First-principles data

Within G0W0 from r2SCAN (with r2SCAN's spin-orbit coupling added), Ti2Tl6O6S (Pmmn) is found to have a theoretical least direct gap by G0W0 with spin-orbit coupling of 2.74 eV and a theoretical excess of the least direct gap over the band gap by G0W0 with spin-orbit coupling of 0.31 eV.